Simulation summary

With r2SCAN+DMFT at 600 K with a fixed double counting, paramagnetic, we obtain for orthorhombic MnPd₄H (Cmmm, orthorhombic) (double counting: fixed, bands: r2scan, kelvin: 600) a paramagnetic DMFT band gap of 0.0 eV, a maximum single-axis long-lived local moment of the paramagnetic phase from DMFT of 4.22 μB and a largest instantaneous local magnetic moment along one axis from DMFT of 4.29 μB. Calculations on monoclinic Cu₂SnO₅ (C2/c, monoclinic) with r2SCAN+rVV10 yield a density of 6.58 g cm⁻³, an E_hull (compound itself excluded from the hull) of 55 meV per atom and a cohesive energy of 4.34 eV atom⁻¹.